Simulation summary

Q: What does r²SCAN give for the Cl-doped Σ19(331)[1-10] symmetric tilt GB of fcc Cu (solute replacing Cu at 2.3 Å from the GB plane, coverage of 1 atom per 1.11 nm²) (remark: this method missed its lab check)?
A: The impurity segregation energy with respect to the substitutional position in bulk Cu (negative = attractive) is -0.38 eV.